Simulation summary

## diamond cubic silicon, Ge–F defect pair (Ge_Si–F_i), charge -1, C3v symmetry, atom: the defect's F, with 1 Si as neighbours
r2SCAN results
remark: may depend on the cell's size and k-points
on-site force constant (stiffest axis, with all other atoms held): 5.68 eV/Å²
on-site force constant (middle axis, with all other atoms held): 4.02 eV/Å²
on-site force constant (softest axis, with all other atoms held): 3.97 eV/Å²

## amorphous ZrO2 between TiN(001) electrodes, Zr atom (bonded to 7 O at 2.06 to 2.43 Å and 1 N at 2.82 Å; 2.9 Å into the amorphous ZrO2 from the electrode's outer plane) in a stack
PBEsol ΔSCF on r2SCAN geometries results
remark: atoms' shifts narrowly missed their lab check; one small model of the interface; the stack has a lower, rebuilt form; a final state screened by an electron from the metal, up to 1 eV under the poorly screened one; the oxide's binding energies are probably too high
difference of the Zr 3d binding energy from that of gaseous ZrF4 (the solid's counted from the Fermi level, and the gas's from the vacuum level): -8.42 eV

## low-density amorphous structure of InGaZnO4 at 5.53 grams per cubic centimetre, O atom (neighbours In at 2.12 Å (which has 4 O), In at 2.13 Å (5 O), In at 2.16 Å (5 O), Zn at 2.29 Å (4 O); 2.56 Å from the defect) at interstitial H (charge -1; as H on metal; nearest metals Zn at 1.6 Å, In at 2.0 Å, Zn at 3.2 Å, Zn at 3.3 Å and In at 3.7 Å)
r2SCAN results
remark: such values missed their lab check; a learned potential made the glass; usually not the lowest form at this charge
quadrupole coupling C_Q of ¹⁷O: 4.02 MHz
field-gradient asymmetry η: 0.59

## formation of the HfF3(AsH3)⁺/F⁻ ion pair in electron collisions with free HfF4(AsH3) molecules
r2SCAN-D4//ωB97X-D3(BJ) results
remark: not checked against measurements
thermochemical threshold energy at 0 K: 9.81 eV

## an isolated pair of neutral Si and Zr atoms, lowest electronic state found, relative to the separate atoms
scalar-relativistic CCSD(T) results
remark: not checked against measurements
interaction energy (0.6 Å apart): 622.9 eV
interaction energy (0.7 Å apart): 381.1 eV
interaction energy (0.8 Å apart): 249.5 eV
interaction energy (0.9 Å apart): 167.6 eV
interaction energy (1 Å apart): 110.5 eV
interaction energy (1.1 Å apart): 71.98 eV

## gas-phase reaction [MoI5]2 → 2 MoI5
a collision-limit estimate on r2SCAN-D4//PBE0-D3(BJ) results
remark: not checked against measurements; a ground state's spin is unsure; at the collision or kT/h limit
log10 of an upper bound on the high-pressure rate constant in s⁻¹ (200 °C): 13.0

## CHOH* → HCO* + H* on N/Ti-terminated TiN(100)
rev-vdW-DF2 results
remark: this method missed its lab check
activation barrier from the adsorbed reactant: 0.49 eV

## (OH + H)/Ge(100)-(2×1) with one pair on every dimer and all pairs oriented alike along the row, band of the antisymmetric C-H stretch of CH3 bonded to N (the 2nd highest in wavenumber of 3 such; one mode per cell) at the reacting site after the step O-H* + Hf(NEtMe)4 → O-Hf(NEtMe)3* + HNEtMe, 1.3 nm² cell
rev-vdW-DF2 results
remark: not checked against measurements; the product may have lower forms
infrared intensity (per cell, field normal to the surface): 0.1 km/mol

## the reaction Al(CH3)2(Cp)* → Al(CH3)(Cp)* + CH3* on Al-terminated RuAl(100)
harmonic transition-state theory on rev-vdW-DF2 results
remark: this method missed its lab check on barriers
log10 of the forward rate constant in s⁻¹ (200 °C): 5.1
log10 of the forward rate constant in s⁻¹ (300 °C): 6.5
log10 of the forward rate constant in s⁻¹ (400 °C): 7.5
log10 of the backward rate constant in s⁻¹ (300 °C, per site at unit coverages): 6.9
log10 of the reaction probability per collision from the gas (300 °C): 0.0

## electron-impact cracking of SiF2Br gas to SiFBr⁺ + F + 2e⁻
B2GP-PLYP-D3(BJ)//ωB97X-D3(BJ) results
remark: not checked against measurements
thermochemical threshold energy at 0 K: 14.36 eV

## Al2Ca in Fd-3m, cubic, N at an interstitial site
r2SCAN results
relaxation volume (192-site supercell): 7.1 Å³
distance from the defect atom to the nearest Al atom: 1.90 Å
Bader charge of the N defect atom: -2.55 e

## hydrolytic Si–N scission by liquid H2O in a Si(NHSiH3)2(NH2)-NH2 cluster representing silicon nitride, 3 further explicit waters, in pure water, associative path
r2SCAN-D4/SMD//B3LYP-D4 results
remark: this method missed its lab check; the change with temperature is unreliable; ωB97M-V's Si-N barriers are far below those from measured etch rates
log10 of the Eyring rate per bond in s⁻¹ (80 °C, in pure water): 1.2
log10 of the Eyring rate per bond in s⁻¹ (160 °C, in pure water): 1.8

## reactant complex of the gas-phase reaction Hf(N(CH3)2)3Cp + cyclo[OSiH2OSiH2] → Hf(OSiH2OSiH2N(CH3)2)(N(CH3)2)2Cp, singlet; second reactant: a molecular model of a siloxane ring of two Si; surface modeled: silica
r2SCAN-D4//ωB97X-D3(BJ) results
remark: not checked against measurements
enthalpy at 298 K relative to the separated reactants: -67.8 kJ/mol

## SiCl2SiCl3 adsorbed on Si-terminated tetragonal MoSi2(112) precovered with 7.3 N per nm², 1.24 nm² cell
rev-vdW-DF2 results
remark: this method missed its lab check on clean surfaces; the surface itself rearranges; the layer has a lower arrangement that the search missed; may include a further rebuilding of the surface
formation energy (against HCl(g), SiH4(g) and H2(g)): -5.07 eV
change in adsorption energy from the clean surface (positive if weaker): 0.27 eV

## a-In–Ga–Zn–O with cation ratio In:Ga:Zn = 1:3:2, O atom (neighbours Ga at 1.85 Å (which has 4 O), In at 2.14 Å (4 O), Zn at 2.14 Å (4 O), Zn at 2.16 Å (5 O); 2.4 Å from the defect) at an O vacancy (charge +2; the missing O was bonded to 1 In, 1 Ga and 2 Zn; nearest metals In at 2.4 Å, Zn at 2.5 Å, Zn at 2.8 Å, Ga at 3.0 Å and Ga at 3.3 Å)
HSE06 ΔSCF on r2SCAN geometries results
remark: not checked against measurements; a learned potential made the glass; without the cell's charged background, about 0.2 eV higher per unit of positive charge
core-level O 1s binding-energy shift (relative to its element's mean in the defect-free film): 0.36 eV

## amorphous Al2O3 with 7.2 F per nm², C atom (bonded to 2 C and N) of intact adsorbed aniline, coverage 0.90 per nm²
r2SCAN ΔSCF on r2SCAN+rVV10 geometries results
remark: its lab check passed, but had no case like this; one small patch, and a learned potential made the glass; the surface is metastable, as it has a lower form; a bond of the surface opens
core-level C 1s binding energy (from the vacuum level of the adsorbate-free surface, calibrated to one measured line): 292.24 eV

## zinc-blende gallium antimonide in F-43m, cubic, In on the Ga site, neutral, 1e20 defects/cm³
HSE06 (partly with r2SCAN force constants) + T-matrix and Boltzmann transport results
remark: the same calculation in r2SCAN missed its lab check
mean phonon-defect scattering rate from the force-constant change alone (0.5 THz): 0.0062 ns⁻¹
mean phonon-defect scattering rate from the force-constant change alone (1 THz): 0.16 ns⁻¹
mean phonon-defect scattering rate from the force-constant change alone (1.5 THz): 6.9 ns⁻¹
mean phonon-defect scattering rate from the force-constant change alone (2 THz): 16 ns⁻¹
mean phonon-defect scattering rate from the force-constant change alone (3 THz): 1.1 ns⁻¹

## Sb_Si substitutional defect at the (110) twin boundary in MnP-type NiSi, one solute atom per 0.68 nm²
r2SCAN results
remark: not checked against measurements
segregation energy from a substitutional site in bulk NiSi (negative if bound) (most stable site): -0.21 eV

## 4H-silicon carbide in P63mc, hexagonal, N–O defect pair (N_C–O_i), 4H polytype, charge -1, on the C site with 4 Si at 1.89 Å
r2SCAN results
remark: such values missed their lab check; the frozen core may make Si's shifts 10 to 20% too large
initial-state Si 2p binding-energy shift from the perfect crystal (mean over 2 atoms 4.2 Å from the defect's centre): -0.65 eV

## RuCl4···H pre-reaction complex for gas-phase abstraction leading to RuCl3 + HCl, doublet
ωB97X-D3(BJ) results
remark: spin-contaminated
Ru-Cl distance (bond that the reaction breaks): 2.22 Å
Ru-Cl Mayer bond order (bond that the reaction breaks): 1.10
H-Cl distance (bond that the reaction forms): 2.56 Å
H-Cl Mayer bond order (bond that the reaction forms): 0.00

## step from cyclo[CCCH2CH2CH(O)CHCH2CH2]* and O* (initial state) to cyclo[CCCH2CH2CCH(O)CH2CH2]* and OH* (final state) on the Ir(211) facet
harmonic transition-state theory on r2SCAN+rVV10//rev-vdW-DF2 results
remark: the same calculation in rev-vdW-DF2 missed its lab check on barriers; a lower path, on which other bonds change too, may exist; a much lower path may exist
log10 of the forward rate constant in s⁻¹ (200 °C, per site at unit coverages): -12.5
log10 of the forward rate constant in s⁻¹ (300 °C, per site at unit coverages): -8.0
log10 of the forward rate constant in s⁻¹ (400 °C, per site at unit coverages): -4.8
log10 of the backward rate constant in s⁻¹ (300 °C, per site at unit coverages): -7.5

## polar o-phase (Pca21) HfO2 (011) film with 4 layers of metal ions and vacuum on both sides, polar axis c, with 3 H2O taken up on each face and 1 × (H⁺ taken off on the positive face and H⁺ added on the negative face) per 37 Å² cell
r2SCAN+rVV10 results
remark: not checked against measurements
surface stress along the cell's 5.22 Å edge (positive if tensile): -0.90 N/m
surface stress perpendicular to the cell's 5.22 Å edge (positive if tensile): 0.95 N/m
magnitude of the shear surface stress along the cell's 5.22 Å edge: 0.03 N/m

## gas-phase dissociative ionization e⁻ + Ir(Me-amd)(CO)2 → Ir(Me-amd)(CO)⁺ + CO + 2 e⁻, Me-amd: N,N'-dimethylacetamidinato
ωB97M-V//ωB97X-D3(BJ) results
remark: not checked against measurements
thermochemical threshold energy at 0 K: 9.41 eV

## aqueous-phase HCl attack that cleaves the Zr–O bond of the Zr-silicate model cluster Zr(OH)3-OSi(OH)3, 3 further explicit waters, etchant at 1 mol/L, its parts already together, a path on which the metal first binds the new group
ωB97M-V/SMD//B3LYP-D4 results
remark: this method missed its lab check; includes the metal's uptake of water; the metal may hold too few waters; forms with a further bridge, which can be much lower, were left out
electronic energy of the reactant complex relative to the separated reactants: -151.9 kJ/mol
electronic energy of the first transition state relative to the separated reactants (Zr-Cl forms): -117.1 kJ/mol
electronic energy of the first intermediate relative to the separated reactants (with the bond whole and a new group other than water on the metal): -153.1 kJ/mol
electronic energy of the second transition state relative to the separated reactants (H transfer): -105.0 kJ/mol
electronic energy of the second intermediate relative to the separated reactants (with the bond whole and a new group other than water on the metal): -119.5 kJ/mol
electronic energy of the product complex relative to the separated reactants: -124.9 kJ/mol